Compound	Method	Remark	Adsorption energy (negative values indicate binding) [eV]	Formation energy relative to CH4(g), NH3(g), SiH4(g), HCl(g) and H2(g) [eV]
SiCl3N(CH3)2/HfSi(210) (Si termination, lattice parameters b < c < a)	optB88-vdW//rev-vdW-DF2	the same calculation in rev-vdW-DF2 missed its lab check	-1.03	-2.25